Simulation summary

Within r²SCAN, an O atom (bonded to 1 Ga and 2 Zn; 2.82 Å from the defect) at an O vacancy holding one H (charge +1; as H on metal; the missing O was bonded to 3 In and 1 Zn; nearest metals Zn at 1.9 Å, In at 2.0 Å, In at 2.4 Å, In at 2.4 Å and Ga at 3.5 Å) in non-crystalline InGaZnO4 (remark: such values missed their lab check; a learned potential made the glass) is found to have a ¹⁷O quadrupole coupling constant (C_Q) of 5.64 MHz and an asymmetry parameter η of the electric field gradient tensor of 0.56. An O atom (bonded to 2 In, 1 Ga and 1 Zn; 3.30 Å from the defect) at an O vacancy (charge 0; the missing O was bonded to 2 Ga and 1 Zn; nearest metals Zn at 1.5 Å, Ga at 1.6 Å, Ga at 2.3 Å, Ga at 2.5 Å and Ga at 3.4 Å) in amorphous In-Ga-Zn oxide (In:Ga:Zn = 2:1:1) was studied in r²SCAN (remark: such values missed their lab check; a learned potential made the glass), where its ¹⁷O quadrupole coupling constant (C_Q) equals 2.42 MHz and its asymmetry parameter η of the electric field gradient tensor equals 0.65. Within LAK on r²SCAN geometries, an O atom (bonded to 1 In and 3 Zn; 3.15 Å from the defect) at an O vacancy holding one H (charge +1; as H on metal; the missing O was bonded to 4 Zn; nearest metals Zn at 1.8 Å, Zn at 1.8 Å, Zn at 2.4 Å, Zn at 2.9 Å and Zn at 3.1 Å) in amorphous In-Zn oxide (In:Zn = 1:5) (remark: such values missed their lab check; a learned potential made the glass) is found to have a ¹⁷O quadrupole coupling constant (C_Q) of -2.00 MHz. An O atom (bonded to 3 In and 1 Zn; 2.72 Å from the defect) at an O vacancy holding one H (charge -1; as H on metal; the missing O was bonded to 4 In; nearest metals In at 1.9 Å, In at 2.2 Å, In at 2.3 Å, In at 2.7 Å and Zn at 2.9 Å) in amorphous In-Zn oxide (In:Zn = 1:2) was studied in LAK on r²SCAN geometries (remark: such values missed their lab check; a learned potential made the glass; it may ionize in a larger cell; metals trap two of the electrons, and in HSE06 such forms are almost never as stable as charge +1; the sign means little, as η is near 1), where its ¹⁷O quadrupole coupling constant (C_Q) equals 2.76 MHz. Within LAK on r²SCAN geometries, an O atom (bonded to 3 In and 1 Zn; 2.66 Å from the defect) at an O vacancy (charge +2; the missing O was bonded to 1 In and 3 Zn; nearest metals Zn at 2.0 Å, In at 2.3 Å, Zn at 2.4 Å, Zn at 2.5 Å and In at 3.6 Å) in amorphous InGaZnO_x (In/Ga/Zn molar ratio 5/1/6) (remark: such values missed their lab check; a learned potential made the glass) is found to have a ¹⁷O quadrupole coupling constant (C_Q) of 1.59 MHz. Within LAK on r²SCAN geometries, an O atom (bonded to 2 In, 1 Ga and 1 Zn at 1.89 to 2.37 Å) in amorphous InGaZnO_x (In/Ga/Zn molar ratio 4/1/1) (pristine structure from quench run 2) (remark: such values missed their lab check; a learned potential made the glass) is found to have a ¹⁷O quadrupole coupling constant (C_Q) of 0.99 MHz. An O atom (bonded to 1 In, 2 Ga and 1 Zn; 2.56 Å from the defect) at an O vacancy (charge 0; the missing O was bonded to 1 In and 2 Ga; nearest metals Ga at 1.4 Å, Ga at 1.7 Å, In at 2.3 Å, Ga at 3.5 Å and Zn at 3.6 Å) in amorphous InGaZnO_x (In/Ga/Zn molar ratio 2/3/1) was studied in LAK on r²SCAN geometries (remark: such values missed their lab check; a learned potential made the glass), where its ¹⁷O quadrupole coupling constant (C_Q) equals 2.70 MHz. An O atom (bonded to 1 In and 2 Ga; 3.59 Å from the defect) at an O vacancy (charge +2; the missing O was bonded to 1 In and 2 Ga; nearest metals Ga at 2.0 Å, In at 2.4 Å, Ga at 2.6 Å, Zn at 2.6 Å and In at 3.2 Å) in amorphous InGaZnO_x (In/Ga/Zn molar ratio 1/2/1) was studied in LAK on r²SCAN geometries (remark: such values missed their lab check; a learned potential made the glass; includes a lasting rearrangement of the glass), where its ¹⁷O quadrupole coupling constant (C_Q) equals 5.01 MHz.